{"formula": "RbGeI3 (rubidium germanium triiodide)", "sg": "No. 62", "xc": "DFT (r2SCAN)", "band gap E_g neglecting spin-orbit coupling (r2SCAN) [eV]": 2.33}